Q: What does r2SCAN+rVV10 give for AsH<sub>3</sub>-adsorbed hydroxylated wurtzite ZnO(0001) slab with 5.6 bridging OH/nm² (adsorbed as the whole molecule, 0.92 per square nanometre) (remark: the slab has an unscreened polarization field)?
A: The shortest As_ads–Zn_surf bond distance is 3.08 Å and the largest change in As-H bond length on adsorption is 0.007 Å.